Computed values

monoclinic Ca2Bi2O7 in C2/m, lattice parameters set to Ca2V2O7 values by r2SCAN+D3(BJ) (remark: without LO-TO splitting) => maximum zone-center phonon frequency (no LO-TO splitting) 767 cm-1